DFT results

[HLE17] NaCuC₂ (space group #123): mean electron mass = 0.49 m_e
[vdW-DF-cx] Mg₃Te₂Se (space group #71) (remark: doubtful): mean electron mass = 0.24 m_e
[SCAN] RbO4Br (space group Pnma): mean electron mass = 0.79 m_e
[MS2] α-SnSe (space group #62), isolated sheet, number of layers: 1: mean electron mass = 0.17 m_e